Computed values

Na2PtS2 [Cmc2_1, orthorhombic] | r2SCAN+rVV10, at 300 K with vibrations | r2SCAN volume at 300 K including vibrational effects 20.04 Å³ per atom